Compound	Symmetry	Case	Functional	Remark	Result
Ti<sub>3</sub>MoC<sub>4</sub>	No. 166	(11-20) surface, d<sub>slab</sub> = 6.1 Å	hybrid DFT (HSE06)	-	calculated band gap 0.0 eV
Pt<sub>5</sub>NiGe<sub>3</sub>	No. 38	(010) surface, d<sub>slab</sub> = 17.3 Å	DFT (PBEsol)	-	WF 5.1 eV
Mg6ZrO8	Fm-3m	Se substituting for O (5-fold site), 1 in 32	hybrid DFT (HSE06)	-	lattice parameter a 8.661 Å; ⟨d<sub>NN</sub>⟩ (dopant site, 5-fold coordination) 2.519 Å; volume change per atom 3.103 %
MgZrGe2O7	C2	neutral H interstitial, 33-atom cell, from the pure elements	r2SCAN+rVV10	-	formation energy E<sub>f</sub> 2.4 eV
Zr<sub>2</sub>TiNb<sub>2</sub>N<sub>5</sub>	No. 107	C atom occupying a N lattice site (CN) (next to 2 Nb and 4 Zr), 1 out of 25	DFT (PBEsol)	-	DOS near E<sub>F</sub> (about ±0.4 eV) 0.411 states/eV per atom
Pd<sub>2</sub>CdIn<sub>5</sub>	No. 38	-	N12	doubtful: it relaxed to a cell whose proportions differ from the given one's by over 8%	mean atomic volume 21 Å³ per atom
HfMnO4	P2/c	neutral Mn vacancy, 24-atom cell	PBEsol+U	not the ground state; doubtful: the moment doesn't fit the electron count, so bands are partly filled on this k-mesh	total spin magnetic moment of the cell 7.32 μB; highest spin moment of any atom 3.003 μB
ZnSe	No. 136	P atom occupying a Se lattice site (PSe), 1 out of 16	DFT (r2SCAN)	-	lattice parameter a 6.854 Å; c-axis length 4.034 Å; ⟨d<sub>NN</sub>⟩ (dopant site, 4-fold coordination) 2.314 Å; volume change per atom -0.908 %
AgAt	No. 216	(110) surface, d<sub>slab</sub> = 11.7 Å	WC	doubtful: it includes the strain energy of another functional's geometry	surface energy σ 0.1 J/m²
PdCuSn<sub>2</sub>	No. 164	-	DFT (PBEsol)	-	bulk modulus B<sub>0</sub> 106 GPa
ordered Li<sub>2</sub>MgSnSe<sub>0.5</sub>S<sub>3.5</sub>	No. 1	-	DFT (r2SCAN)	-	mean atomic volume 23 Å³ per atom
BaAu2SiSe4	I222	(001) surface, 8.2 Å film	TM	-	conduction band minimum below the vacuum level 3.6 eV
Cs<sub>2</sub>MnBr<sub>6</sub>	-	thin (111)-oriented layer, slab thickness of about 12 Å, indexed in the ordered cell, Cs atoms nearest the surface replaced with K	DFT (r2SCAN)	-	VBM depth below vacuum 6.5 eV
SnBiSe<sub>3</sub>	No. 11	-	DFT (LDA)	doubtful: it includes the strain energy of another functional's geometry	formation energy -0.3 eV atom⁻¹
ZrCoC	No. 189	(10-10) surface, d<sub>slab</sub> = 15.4 Å	DFT (PBEsol)	-	net spin moment 0.1 μB/atom
CaPtPdIn	No. 216	(110) surface, d<sub>slab</sub> = 7.1 Å	r2SCAN-L	doubtful: it includes the strain energy of another functional's geometry	surface energy σ 0.7 J/m²